DFT results

trigonal Ru2RhAl3 (P-3m1, No. 164), (10-10) surface plane, slab thickness = 10.9 Å
functional: HSE12s
work function: 4.5 eV

tetragonal Y2RhSi2 (P4/mbm, No. 127), (100) surface plane, slab thickness = 6.5 Å
functional: DFT-r2SCAN
mean distance to the nearest neighbour: 2.664 Å
distance between the film's outermost nuclei: 5.300 Å
shortest distance between two atoms: 2.474 Å